Dy2O3 (P-3m1) by r2SCAN+rVV10 → bulk modulus 162 GPa [measured: Dy2O3 (Ia-3): bulk modulus = 150 GPa (293 K)]